compound & symmetry & method & unit-cell parameter a [Å] & cell parameter along the c axis [Å] \\
\hline
Co1 Ga5 Ti1 & P4/mmm & DFT-PBE & 4.087 & 6.520 \\